Computed values

surface-bound Rh(c-CCHCHCHCH) on Rh (211) was studied in rev-vdW-DF2, where its shortest Rh_ads–Rh_surf distance equals 2.56 Å, its minimum adsorbate–surface C–Rh distance equals 2.09 Å, its Rh–C bond distance in the adsorbate equals 2.08 Å and its longest C-C bond length in the adsorbate equals 1.49 Å.